We ran PET-OMat-S (machine-learned potential) on VNbCN [P3m1] and found that its C44 is 94.33 GPa. We ran DFT-LDA on a neutral vanadium vacancy (Vac_V) (site 2 of 2) in VN [P63/mmc] (32-atom supercell) and found that its mean density of states in a window of roughly ±0.4 eV centred on E_F is 0.514 states/eV per atom.